Computed values

Sb1 Se2 in No. 12 by HSE06, on the structure from r2SCAN+rVV10 => electronic permittivity in HSE06 13.31
magnesium dioxide in No. 140 by r2SCAN => bulk modulus 159 GPa